First-principles data

Within LAK with a full core hole on r²SCAN geometries, an O atom (neighbours Ga at 1.84 Å (which has 4 O), Zn at 1.90 Å (3 O), Zn at 1.95 Å (4 O); 2.86 Å from the defect) at an O vacancy (charge 0; the missing O was bonded to 4 Zn; nearest metals Zn at 1.6 Å, Zn at 1.7 Å, Zn at 1.7 Å, Zn at 2.0 Å and Zn at 3.1 Å) in amorphous Ga-Zn-O with Ga:Zn = 1:5 (remark: such values missed their lab check; a learned potential made the glass) is found to have a shift of the onset of the O K-edge absorption (relative to the same atom without the defect) of -0.20 eV and a shift of the centroid of the O K-edge absorption (relative to the same atom without the defect) of -0.01 eV.
An O atom (of a hydroxyl; neighbours Ga at 1.91 Å (which has 4 O), Ga at 2.03 Å (5 O); H at 1.005 Å; 1.0 Å from the defect) at interstitial H (charge -1; as a hydroxyl; nearest metals Ga at 2.5 Å, Ga at 2.5 Å, Ga at 2.6 Å, Ga at 2.6 Å and Ga at 2.9 Å) in amorphous In-Ga oxide (In:Ga = 1:5) was studied in r²SCAN ΔSCF (remark: a learned potential made the glass; metals trap two of the electrons, and in HSE06 such forms are almost never as stable as charge +1; includes a lasting rearrangement of the glass; without the cell's charged background, about 0.2 eV higher per unit of positive charge), where its core-level O 1s binding-energy shift (relative to its element's mean in the defect-free film) equals 1.19 eV.